DFT results

formula; symmetry; case; theory; result
NbPtGe; Pnma; (112) surface; DFT (r2SCAN); vacuum work function 4.78 eV
Bi₂PdNiSr; P2₁/m; (013) facet, no spin; DFT (r2SCAN); surface energy γ 0.70 J m⁻²